Computed values

When an AlNi electrode on HfSiO4 is calculated with DFT (r2SCAN) (remark: a learned potential made the glass; this method failed a lab check: effective work function on HfO₂), the EWF is 4.121 eV. When a Sr3La electrode on Al2O3 is calculated with DFT (r2SCAN) (remark: a learned potential made the glass; this method failed a lab check: effective work function on HfO₂), the EWF is 3.352 eV. When an AlBa electrode on HfO2 is calculated with DFT (r2SCAN) (remark: a learned potential made the glass; this method failed a lab check: effective work function on HfO₂), the EWF is 3.239 eV. We ran DFT (r2SCAN) on a Ta3Nb electrode on Al2O3 (remark: a learned potential made the glass; this method failed a lab check: effective work function on HfO₂) and found that its EWF is 3.895 eV. When a largely disordered PbZr electrode on HfO2, with 2 interfacial O atoms per nm² is calculated with DFT (r2SCAN) (remark: a learned potential made the glass; this method failed its lab check), the EWF is 3.681 eV. We ran DFT (r2SCAN) on crystalline MgW on amorphous ZrO2 (remark: a learned potential made the glass; this method failed its lab check) and found that its EWF is 3.452 eV. When a crystalline Nb3ZrC4 electrode on Al2O3, with 4.5 interfacial O atoms per nm² is calculated with DFT (r2SCAN) (remark: a learned potential made the glass; this method failed its lab check), the EWF is 3.883 eV. We ran DFT (r2SCAN) on a Pt3Ag electrode on SiO2 (remark: a learned potential made the glass) and found that its EWF is 4.425 eV, its separated-electrode WF is 4.367 eV and its W_sep (unrelaxed) is 0.362 J/m2. We ran DFT (r2SCAN) on a crystalline Ti3Zr electrode on Al2O3, with 7 interfacial O atoms per nm² (remark: a learned potential made the glass; this method failed its lab check) and found that its EWF is 3.239 eV. When a crystalline AgTc electrode on HfO2 is calculated with DFT (r2SCAN) (remark: a learned potential made the glass; this method failed its lab check), the EWF is 4.168 eV. We ran DFT (r2SCAN) on a Be3Tl electrode on ZrO2 (remark: a learned potential made the glass; this method failed a lab check: effective work function on HfO₂) and found that its EWF is 3.642 eV. When a crystalline ReW electrode on ZrO2, with 4.5 interfacial O atoms per nm² is calculated with DFT (r2SCAN) (remark: a learned potential made the glass; this method failed its lab check), the EWF is 4.351 eV.